First-principles data

Q: What does ωB97M-V//ωB97X-D3(BJ) give for gaseous NbBr (name: niobium monobromide)?
A: The ΔE$_{relax}$ (cation, neutral geometry → cation geometry) is -0.10 eV.

Task: estimate the ωB97M-V/SMD//B3LYP-D4 result for Ge–H bond oxidation by peracetic acid (PAA) in water for the GeH(SiH$_{3}$)F-H cluster model of SiGe (stepwise oxidative pathway, 1 M etchant, 3 added explicit waters) (remark: this method missed its lab check; B3LYP-D4 and ωB97M-V disagree, so the saddle may be misplaced; probably too high, as this functional overestimates saddles with a long O-O bond; ωB97M-V's barriers for Ge and SiGe are far above those from measured etch rates).
Answer: gas-phase electronic contribution to the activation free energy at 25 °C 77.2 kJ/mol, implicit solvation contribution to the free energy barrier at 25 °C 7.6 kJ/mol, zero-point energy contribution to the Gibbs free energy of activation at 25 °C -2.4 kJ/mol, thermal enthalpy correction to ΔG‡ (excluding ZPE) at 25 °C 2.6 kJ/mol and −TΔ‡S (25 °C) 45.2 kJ/mol

Q: What does PBE0-D3(BJ)/SMD//B3LYP-D4 give for the cleavage of the Si–N bond of the silicon nitride cluster model Si(NH$_{2}$)$_{2}$(OH)-NHSiH$_{3}$ by NH$_{3}$ in aqueous solution (microsolvated by 3 extra waters, 1 mol/L etchant, associative route) (remark: this method missed its lab check; in ωB97M-V/SMD it lies below a neighboring minimum, so is no barrier from that side)?
A: The free energy of the H-transfer transition state TS3 relative to the isolated reactants at 25 °C is 77.6 kJ/mol.

Task: estimate the r2SCAN meta-GGA result for Os at the Si position (Os$_\text{Si}$) in β-silicon nitride (P6$_{3}$/m, No. 176) (net spin moment: 1 μB for charge -5, 0 μB for charge -6) (remark: an unsure charge correction; such values missed their lab check).
Answer: emission bandwidth at 0 K for hole capture by a center of charge -6 0.50 eV

Task: estimate the r²SCAN+rVV10 result for the reaction MoCp2H2 → MoH(C5H5)2* + H* (MoCp2H2 = bis(cyclopentadienyl)dihydridomolybdenum) on hydroxylated m-ZrO$_{2}$($\bar{1}$11), bridging OH coverage 4.5 nm⁻² (1.33 nm² supercell).
Answer: net Bader charge of the reacting Zr atom at the TS 2.62 e, net Bader charge of the reacting O atom at the TS -1.26 e, net Bader charge of the reacting Mo atom at the TS 1.47 e and net Bader charge of the reacting H atom at the TS -0.52 e

Q: What does r²SCAN+rVV10 give for the reaction MoO2Cl2 → MoO2Cl* + Cl* (dissociative adsorption) on bare AlN(10-10) (0.93 nm² cell) (remark: not checked against measurements)?
A: The energy of the product relative to the separated reactants is -4.76 eV.

Q: What does ωB97M-V/SMD//B3LYP-D4 give for the third transition state in the aqueous oxidation of the Ge-Si bond of GeHF2-SiH3 (a cluster model of SiGe) by H2O2 (3 further explicit waters, etchant at 1 mol/L, multistep oxidation; at this point: Ge-O forms, O-O breaks and H transfer)?
A: The Wiberg index of the scissile Ge–Si bond to the leaving group is 0.16, the q$_{IAO}$(central Ge) is 0.76 e, the leaving-silicon IAO charge is 0.94 e and the Ge-O Wiberg bond order (forming bond) is 0.23.

Q: What does r²SCAN+rVV10 give for the initially bare NiSi(010) surface (Pnma, shortest axis b) at an adsorbed H coverage of 10.6 nm⁻² (1.13 nm² surface cell) (remark: a rebuilt layer, which a real surface needn't reach; the starting surface has a lower form)?
A: The initial mean Bader charge of surface Ni later bonded to 1 added H is -0.41 e, the mean QTAIM (Bader) atomic charge of surface Ni in the modified surface, 1 added H attached is -0.41 e, the average backbond length to Si before the modification for surface Ni bound to 1 of the added H (intact backbonds only) is 2.285 Å and the mean interatomic distance along intact Ni–Si back bonds in the modified surface, for surface Ni binding 1 added H is 2.263 Å.

Q: What does r2SCAN meta-GGA give for an O atom (bonded to 1 In and 2 Ga; 3.56 Å from the defect) at interstitial H (charge -1; as H on metal; nearest metals Ga at 1.6 Å, Ga at 2.4 Å, Zn at 2.5 Å, Zn at 3.0 Å and In at 3.5 Å) in a-In–Ga–Zn–O with cation ratio In:Ga:Zn = 2:2:1 (remark: such values missed their lab check; a learned potential made the glass; usually not the lowest form at this charge; includes a lasting rearrangement of the glass)?
A: The ¹⁷O QCC (C_Q) is 6.12 MHz and the electric field gradient asymmetry parameter is 0.04.

Task: estimate the ωB97M-V//ωB97X-D3(BJ) result for gaseous Mo(iPrCp)H (name: hydrido(isopropylcyclopentadienyl)molybdenum) (remark: a ground state's spin is unsure).
Answer: spin degeneracy of the electronic ground state 3

Q: What does DFT (PBEsol) give for charge-compensated Y/Sc co-doped polar orthorhombic HfO$_{2}$ (Pca2_1) with Y on 3.12% and Sc on 3.12% of cation sites and vacancies on 1.56% of O sites (at zero stress, single quasirandom Hf$_{30}$YScO$_{63}$ supercell without domain walls, tensor axes: 1 long axis, 3 along P (P = 0 in fluorite)) (remark: not checked against measurements)?
A: The C44 is 85 GPa, the C55 is 84 GPa and the C66 is 120 GPa.

Q: What does PBE0-D3(BJ) give for the gas-phase reaction BCl2(OH) → BCl(OH) + Cl?
A: The interatomic distance from boron to the chlorine atom of the leaving ligand in the reactant is 1.761 Å, the total bond order to the leaving ligand (Wiberg-Mayer analysis) is 1.14, the relaxed bond force constant k$_{relaxed}$ for the bond that dissociates is 332 N/m, the net charge on the dissociating ligand in the undissociated reactant from Bader analysis is -0.72 e and the unrelaxed electronic dissociation energy is 504 kJ/mol.

Q: What does r²SCAN ΔSCF on HSE06 geometries give for an O atom (bonded to 2 Hf at 2.04 to 2.17 Å and 1 In at 2.32 Å; 0.3 Å into the amorphous In2O3 from the interface) in a stack of HfO$_{2}$ on In$_{2}$O$_{3}$ (both amorphous) (remark: atoms' shifts narrowly missed their lab check; one small model of the interface)?
A: The O 1s CLS vs. mean BE inside a-In$_{2}$O$_{3}$ is -0.22 eV.

Task: estimate the ωB97X-D3(BJ) result for the SiH$_{2}$I$_{2}$ + Si$_{2}$H$_{6}$ → SiH$_{3}$SiH$_{2}$I + SiH$_{3}$I silylation transition state in the gas phase (along the singlet reaction coordinate).
Answer: magnitude of the imaginary vibrational frequency 246 cm-1, silicon–silicon distance for the additional bond joining the two reactants 2.71 Å, silicon–silicon Mayer bond order for the additional bond joining the two reactants 0.35 and Hirshfeld charge of the first reactant fragment -0.19 e

Task: estimate the HSE06 on r²SCAN geometries result for an O atom (neighbours Ga at 1.82 Å (which has 4 O), In at 2.11 Å (5 O), In at 2.12 Å (4 O); 2.46 Å from the defect) at an O vacancy holding one H (charge 0; as H on metal; the missing O was bonded to 1 In, 1 Ga and 1 Zn; nearest metals Zn at 1.7 Å, In at 2.1 Å, Ga at 2.5 Å, Zn at 3.2 Å and Zn at 3.5 Å) in amorphous InGaZnO$_{4}$ cooled from the melt at 270 K/ps (remark: not checked against measurements; a learned potential made the glass; this form is never the stable one in HSE06).
Answer: ¹⁷O Fermi contact term -40.9 MHz, smallest-magnitude ¹⁷O A-tensor principal component -30.2 MHz, ¹⁷O hyperfine coupling A$_{yy}$ (intermediate-magnitude principal value) -30.4 MHz and ¹⁷O hyperfine principal value (largest in magnitude) -62.1 MHz

Q: What does r²SCAN+rVV10//rev-vdW-DF2 give for NH2 adsorbed on Ru(0001) precovered with 1.3 dmpd per nm² (1.59 nm² cell, dmpd: 2,4-dimethylpentadienyl) (remark: the same calculation in rev-vdW-DF2 missed its lab check on clean surfaces; the clean surface's cell may differ in width)?
A: The shift in adsorption energy vs. the clean surface (positive if weaker) is 0.12 eV.

Task: estimate the r2SCAN meta-GGA result for an O atom (bonded to 1 Ga and 2 Zn; 2.78 Å from the defect) at interstitial H (charge +1; as a hydroxyl; nearest metals Zn at 2.5 Å, Zn at 2.7 Å, In at 2.7 Å, Zn at 2.7 Å and Ga at 2.8 Å) in a-In–Ga–Zn–O with cation ratio In:Ga:Zn = 1:3:6 (remark: not checked against measurements; a learned potential made the glass; includes a lasting rearrangement of the glass; without the cell's charged background, about 0.2 eV higher per unit of positive charge; with the core hole its sign may differ).
Answer: initial-state chemical shift of the O 1s binding energy from its mean in the defect-free film -0.07 eV and O 1s binding energy shift in the initial-state approximation, relative to the same atom without the defect 0.08 eV

Task: estimate the rev-vdW-DF2 result for Ta(N(CH3)2)5(NH3) adsorbed on N-terminated ε-TaN(10-11) (remark: some starts fell apart, so it may be short-lived).
Answer: maximum C-N bond length within the adsorbate 1.49 Å and maximum C-H bond length within the adsorbate 1.17 Å

Q: What does r2SCAN meta-GGA give for Si3Ge (P-4m2) with Ga on 12.5% of the Ge sites (1.5×10²¹ cm⁻³) (ordered alloy, periodic array of neutral dopants, at the undoped r2SCAN lattice) (remark: not checked against measurements)?
A: The mean normal strain (ε$_{xx}$ + ε$_{yy}$ + ε$_{zz}$)/3 on freeing the cell is 0.020 %, the relative change in lattice parameter c on relaxing the cell is 0.085 %, the fractional change in lattice spacing normal to c if the supercell were relaxed is -0.012 %, the linear lattice dilation per unit dopant density is 0.13 Å³ and the theoretical change in E$_{g}$ due only to the lattice strain from the dopants is -0.004 eV.

Q: What does B3LYP-D4/C-PCM give for the second intermediate in the aqueous cleavage of the Si-Si bond of SiH2F-SiH3 (a cluster model of silicon) by water (3 further explicit waters, in pure water, associative path; at this point: with the bond broken and a new group on the center)?
A: The Si–Si distance to the leaving group is 4.121 Å, the interatomic distance between Si and O in the new bond is 1.624 Å and the entering group–reaction centre–leaving group bond angle is 44 °.

Q: What does r²SCAN+rVV10 give for a Cl atom (bonded to Zr, and to Ir of the surface; one of 3 alike) of intact adsorbed ZrCl4 on bare Ir(111) (coverage 0.98 per nm²)?
A: The chlorine–zirconium bond length is 2.54 Å, the adsorbate–substrate bond distance d(Cl–Ir) is 2.45 Å and the height above the topmost non-hydrogen atom of the adsorbate-free surface is 2.5 Å.

Q: What does r²SCAN-D4//ωB97X-D3(BJ) give for gaseous AlH(nBu) (name: butylhydridoaluminium) (remark: not checked against measurements)?
A: The first vertical ionization energy is 7.05 eV, the vertical electron affinity (VEA) is 0.40 eV, the adiabatic EA is 0.81 eV and the anion VDE is 1.09 eV.

Task: estimate the HSE06//r²SCAN+rVV10 result for the reaction Cl(g) → Cl(surface) on silicon (100) surface, initially bare with p(2×2) buckled dimers, with 3.4 × 10¹⁴ Cl atoms/cm² adsorbed (1.18 nm² surface cell) (remark: r2SCAN+rVV10 missed its lab check on metals).
Answer: average reaction energy from zero to this coverage -3.97 eV

Task: estimate the r²SCAN on r²SCAN+rVV10 geometries result for O substituting for N at the 180° domain wall on (21$\bar{3}$0) in wurtzite AlN (IDB*, 1 kink/2½ cells, kinks shift with the DW step, ε$_{biaxial}$ = -2% ⊥ polar axis, q = +1, 1 defect/81 Å² of DW) (remark: not checked against measurements).
Answer: intrinsic domain-wall motion barrier (no defect) for the same wall area 1.248 eV

Q: What does LAK on r²SCAN geometries give for an In atom (bonded to 5 O; 3.79 Å from the defect) at an O vacancy (charge 0; the missing O was bonded to 1 In and 2 Ga; nearest metals Ga at 1.4 Å, Ga at 1.7 Å, In at 2.3 Å, Ga at 3.5 Å and Zn at 3.6 Å) in amorphous In-Ga-Zn oxide (In:Ga:Zn = 2:3:1) (remark: such values missed their lab check, which had only other elements; a learned potential made the glass)?
A: The QCC C_Q for In-115 is -93 MHz.

Q: What does r2SCAN meta-GGA give for W-for-Ti substitution at the (113) twin interface in TiSi$_{2}$ with the C54 structure (replacing Ti at 0.5 Å from the GB plane, one solute per 0.72 nm² of boundary, axes chosen so that a < b < c) (remark: not checked against measurements)?
A: The energy of the segregated solute minus that of the solute on a substitutional site in bulk TiSi$_{2}$ is 0.41 eV.

Task: estimate the r2SCAN meta-GGA result for H at the Σ3 (112)[1-10] symmetric tilt grain boundary in fcc Al (most stable interstitial site, one solute atom per 0.78 nm²) (remark: this method missed its lab check).
Answer: solute trapping energy relative to an interstitial site in bulk Al, negative if trapped -0.34 eV

Task: estimate the r2SCAN meta-GGA result for a Si dangling bond with mixed back-bonding (two C, one N) near nitrided-SiO$_{2}$-covered 4H-SiC(11$\bar{2}$0) (0.6 Å into the 4H-SiC from interface 2, total charge 0, reaction: Si• + H2 → Si-H + H) (remark: one path at one site in one model; the end was held apart, and is no minimum; a doubtful saddle; no saddle lies above both ends; the same calculation in HSE06 missed its lab check).
Answer: reverse reaction barrier 0.00 eV

Task: estimate the ωB97X-D3(BJ) result for the gas-phase formation of Nb(SiH$_{3}$)(CH$_{3}$)$_{3}$Cl and HCl from Nb(CH$_{3}$)$_{3}$Cl$_{2}$ and SiH$_{4}$ by silylation.
Answer: R_Nb–Cl (reacting bond in reactant 1) 2.32 Å, MBO(Nb–Cl) for the reacting bond in the first reactant 1.15, Nb Hirshfeld charge (first reactant) 0.79 e, d(H–Si) of the reacting bond in the second reactant 1.48 Å and second-reactant Mayer bond order for the H–Si bond that undergoes reaction 0.96

Task: estimate the RPBE//rev-vdW-DF2 result for Al(CH$_{3}$CH(CH$_{2}$)CH$_{3}$)(Cp)_ads → Al(Cp)_ads + CH$_{3}$CH(CH$_{2}$)CH$_{3}$_ads on IrAl(110) (Al/Ir termination, Cp = cyclopentadienyl) (remark: this method puts whole depositions too far uphill).
Answer: reaction energy E$_{rxn}$, non-interacting separate adsorbates -0.09 eV

Q: What does PBEsol ΔSCF on r²SCAN+rVV10 geometries give for an O atom (in C4CoO4; bonded to C; O-C 1.18 Å) of reacted Co2(CO)8 (split into 2 × C4CoO4 (on Co and Si)) on CoSi$_{2}$(111) (bare, Si-Co-Si termination) (adsorbed at an areal density of 0.91/nm²) (remark: its lab check passed, but had no case like this; other products may be lower)?
A: The oxygen 1s electron binding energy below the Fermi level after calibration against a single experimental peak is 531.15 eV.

Task: estimate the scalar-relativistic CCSD(T) result for the isolated neutral Si–Mo diatomic system (unrestricted formalism, lowest electronic state obtained) (remark: unlike r2SCAN's).
Answer: 2M_S at R = 0.25 Å 0.00, 2M_S at R = 0.3 Å 0.00, 2M_S at R = 0.35 Å 0.00 and 2M_S at R = 1.8 Å 2